## Si dangling bond with N_3 back-bonding and an added F, near the Si3N4/Al0.25Ga0.75N interface on the polar faces, 1.0 Å into amorphous Si3N4 from interface 2 (N face, (000-1), of Al0.25Ga0.75N)
HISS results
remark: one site in one model; the glass itself may hold the carrier; a lower structure may be missing; involves a charge at which the stack's own anions bond to each other; the carrier is trapped on other atoms nearby; the same calculation in HSE06 missed its lab check
E(+2/+1) − EV, with EV of Al0.25Ga0.75N: 0.56 eV

## an N vacancy near the interface of SiO2 on the polar faces of Al0.25Ga0.75N, 0.7 Å into the Al0.25Ga0.75N from interface 2, the N face, (000-1), of Al0.25Ga0.75N against SiO2, at a site bonded to 1 Al + 2 Ga + 1 Si
HSE06 results
remark: one site in one model; a metastable level; the defect moves or rebonds away from this site; includes a wider rearrangement of the stack; its rebonding leaves an atom further out short of a bond; this method missed its lab check
E(+3/+2) − EV, with EV of Al0.25Ga0.75N: 2.09 eV
EC − Et (+3/+2, Al0.25Ga0.75N): 1.63 eV
thermodynamic transition level ε(+3/+2) relative to the valence band maximum of amorphous SiO2: 2.97 eV
E_CBM(a-SiO2) − ε(+3/+2): 4.50 eV
E(+2/+1) − EV, with EV of Al0.25Ga0.75N: 0.62 eV
EC − Et (+2/+1, Al0.25Ga0.75N): 3.10 eV